DFT results

Ni8Cu3 [C2/m, monoclinic] was studied in r2SCAN, where its near-Fermi-level density of states (DOS, window half-width ≈ 0.4 eV) equals 1.080 states/eV per atom, its spin polarization ratio near the Fermi energy equals -67.73 % and its maximum spin magnetic moment on a single atom equals 0.726 μ_B.
Substitutional Pd on the Ag site in ScAgGa [P-6m2, hexagonal] (dopant: Pd, 16.7%) was studied in r2SCAN+SOC, where its near-Fermi-level density of states (DOS, window half-width ≈ 0.4 eV) equals 0.565 states/eV per atom.
Substitutional Te on the S site (site 3 of 3) in enargite-type Cu3SbS4 (1 of 16 replaced) was studied in r2SCAN, where its near-Fermi-level density of states (DOS, window half-width ≈ 0.4 eV) equals 0.235 states/eV per atom.
Substitutional Co on the Fe site (site 2 of 2) in Fe4Pt3Ni7 [P4/mmm, tetragonal] (dopant: Co, 25%) was studied in MVS, where its near-Fermi-level density of states (DOS, window half-width ≈ 0.4 eV) equals 0.996 states/eV per atom, its spin polarization ratio near the Fermi energy equals -68.49 %, its total spin moment per cell equals 17.2 μ_B and its maximum spin magnetic moment on a single atom equals 3.000 μ_B.
Within r2SCAN, substitutional Ni on the Pt site (next to 1 Mg and 11 Pt) in MgPt8 [I4/mmm, tetragonal] (1 of 24 replaced) is found to have a near-Fermi-level density of states (DOS, window half-width ≈ 0.4 eV) of 0.983 states/eV per atom.
Ca4Co3NiO4 [Fmmm, orthorhombic] was studied in r2SCAN, where its near-Fermi-level density of states (DOS, window half-width ≈ 0.4 eV) equals 0.376 states/eV per atom, its spin polarization ratio near the Fermi energy equals -88.35 % and its maximum spin magnetic moment on a single atom equals 1.304 μ_B.
Within PBEsol, a neutral Zn vacancy in HfRh2Zn [P4/mmm] (32-atom cell) is found to have a near-Fermi-level density of states (DOS, window half-width ≈ 0.4 eV) of 0.203 states/eV per atom.
Within PBEsol, Mg substituting for Ge (site 1 of 2) in Fe2P-type Pt2Ge [P-62m] (16.7% Mg) is found to have a near-Fermi-level density of states (DOS, window half-width ≈ 0.4 eV) of 0.371 states/eV per atom.
Within r2SCAN+D3(BJ)-ATM, Zr3Ti2Pt3 [P6_3/mcm, hexagonal] is found to have a near-Fermi-level density of states (DOS, window half-width ≈ 0.4 eV) of 0.880 states/eV per atom.
Within PBEsol, Au3Sb2 [R-3m] is found to have a near-Fermi-level density of states (DOS, window half-width ≈ 0.4 eV) of 0.434 states/eV per atom.
WAlO4 [Cmmm, orthorhombic] was studied in HSE06, where its near-Fermi-level density of states (DOS, window half-width ≈ 0.4 eV) equals 0.059 states/eV per atom.
Substitutional Cd on the Ge site in beta-molybdenum digermanide [I4/mmm, tetragonal] (dopant: Cd, 5.56%) was studied in r2SCAN+SOC, where its near-Fermi-level density of states (DOS, window half-width ≈ 0.4 eV) equals 0.311 states/eV per atom.